Relaxed structures from a DFT study of the reaction AlCl3* → AlCl2* + Cl* on Al/Ni-terminated NiAl(110) precovered with 3.2 PF3 per nm²

They can include metastable forms and reference structures, such as a clean host or a free molecule. Learned potentials proposed many of the starting structures, and made any amorphous part.

A slab (Al32F9Ni32P3), relaxed in rev-vdW-DF2 with the first 32 atoms held:
76
Lattice="9.9787 0 0 -3.3262 9.408 0 0 0 22.5" pbc="T T F"
Ni 0 0 6
Al 2.495 0 6
Ni 4.989 0 6
Al 7.484 0 6
Al -0.832 2.352 6
Ni 1.663 2.352 6
Al 4.158 2.352 6
Ni 6.652 2.352 6
Ni -1.663 4.704 6
Al 0.832 4.704 6
Ni 3.326 4.704 6
Al 5.821 4.704 6
Al -2.495 7.056 6
Ni 0 7.056 6
Al 2.495 7.056 6
Ni 4.989 7.056 6
Al 0.832 1.176 8.037
Ni 3.326 1.176 8.037
Al 5.821 1.176 8.037
Ni 8.316 1.176 8.037
Ni 0 3.528 8.037
Al 2.495 3.528 8.037
Ni 4.989 3.528 8.037
Al 7.484 3.528 8.037
Al -0.832 5.88 8.037
Ni 1.663 5.88 8.037
Al 4.158 5.88 8.037
Ni 6.653 5.88 8.037
Ni -1.663 8.232 8.037
Al 0.832 8.232 8.037
Ni 3.326 8.232 8.037
Al 5.821 8.232 8.037
Ni 9.973 0.003 10.049
Ni 6.658 2.347 10.049
Al 0.834 4.707 10.035
Ni 3.338 4.694 10.021
Ni -0.012 7.063 10.021
Al 2.492 7.052 10.036
Al 2.509 0.021 10.08
Ni 4.977 0.001 10.057
Al 7.494 0.013 10.081
Ni 1.677 2.349 10.057
Al 4.146 2.332 10.083
Al 9.14 2.34 10.08
Al 5.837 4.723 10.08
Ni 8.309 4.716 10.057
Ni 4.995 7.044 10.056
Al 7.471 7.037 10.083
Ni 4.996 3.533 11.945
Ni -1.659 8.239 11.945
Ni 0.025 3.562 11.953
Ni 1.662 5.876 11.974
Ni 3.308 8.204 11.953
Al 0.829 1.184 12.085
Al 5.816 1.17 12.087
Al 7.494 3.527 12.085
Al 2.49 3.565 12.142
Al -0.792 5.887 12.141
Al 4.113 5.873 12.135
Al 0.841 8.185 12.135
Al 5.818 8.224 12.088
Ni 3.328 1.173 12.257
Ni 8.318 1.176 12.261
Ni 6.652 5.879 12.257
P 3.301 1.131 14.339
P 8.291 1.14 14.343
P 6.627 5.836 14.339
F 1.917 1.008 15.106
F 6.912 1.268 15.118
F 7.028 4.504 15.104
F 5.277 6.106 15.125
F 5.499 9.269 15.117
F 0.728 9.387 15.125
F 9.087 2.222 15.173
F 3.875 2.349 15.17
F 7.544 6.821 15.17
